Computed values

At the LAK on r²SCAN geometries level, a Ga atom (neighbours O at 1.86, 1.94, 2.02 and 2.07 Å; H at 1.61 Å; nearest metal Ga at 2.76 Å; 1.61 Å from the defect) at interstitial H (charge -1; as H on metal; nearest metals Ga at 1.6 Å, Zn at 1.7 Å, Ga at 3.1 Å, Ga at 3.1 Å and Ga at 3.1 Å) in InGaZnO4 in a low-density amorphous state at 5.53 g/cm³ (remark: such values missed their lab check; a learned potential made the glass; usually not the lowest form at this charge) shows a C_Q (e²qQ/h) of ⁷¹Ga of -17.4 MHz and an EFG asymmetry parameter η of 0.69.

At the HSE06 on r²SCAN geometries level, a Ga atom (bonded to 4 O; 3.22 Å from the defect) at an O vacancy (charge 0; the missing O was bonded to 3 Ga; nearest metals Ga at 1.3 Å, Ga at 1.8 Å, Ga at 1.9 Å, Ga at 3.2 Å and Ga at 3.4 Å) in Ga2O3 (amorphous) (remark: such values missed their lab check; a learned potential made the glass; includes a lasting rearrangement of the glass) shows a C_Q (e²qQ/h) of ⁷¹Ga of 17.4 MHz.

At the LAK on r²SCAN geometries level, a Ga atom (bonded to 5 O; 3.85 Å from the defect) at interstitial H (charge +1; as a hydroxyl; nearest metals In at 2.5 Å, In at 2.6 Å, Ga at 2.6 Å, In at 2.6 Å and In at 2.7 Å) in indium gallium oxide (amorphous, 2 In per 1 Ga) (remark: such values missed their lab check; a learned potential made the glass) shows a C_Q (e²qQ/h) of ⁷¹Ga of -7.9 MHz.